DFT results

1. dissociation of adsorbed HCHO into CH2* and O* on Ru(0001) bearing 1.3 2,4-dimethylpentadienyl per nm², 1.59 nm² cell, dmpd: 2,4-dimethylpentadienyl: optB88-vdW//rev-vdW-DF2 (remark: the same calculation in rev-vdW-DF2 missed its lab check on clean surfaces' barriers; any barrier to entering the layer is left out) transition-state level on the energy profile, with the gas-phase reactant as zero -0.40 eV
2. reaction Ir(C2H4)2(acac)* → Ir(CH3C(O)CC(CH3)O)(C2H4)2* + H* on Ir(111) precovered with 11.2 Al per nm², 1.61 nm² cell, acac: acetylacetonate: RPBE//rev-vdW-DF2 (remark: the barrier may be too high, as the path starts above the reactants' lowest state; the surface itself rearranges; the search may have missed a lower arrangement of the layer) transition-state level on the energy profile, with the gas-phase reactant as zero 0.65 eV
3. CH3OH* dissociation to CH2OH* and H* on Rh(211) with 1.7 preadsorbed methylcyclopentadienyl groups per nm², 1.78 nm² cell: r2SCAN+rVV10//rev-vdW-DF2 (remark: the same calculation in rev-vdW-DF2 missed its lab check on clean surfaces' barriers; the layer has a lower arrangement that the search missed; any barrier to entering the layer is left out; the slab's lower magnetic state isn't used) transition-state level on the energy profile, with the gas-phase reactant as zero -0.44 eV